First-principles data

NaLaHf2O6 [P4/mmm] (at 6 GPa) was studied in PBE, where its change in volume equals -3.275 %.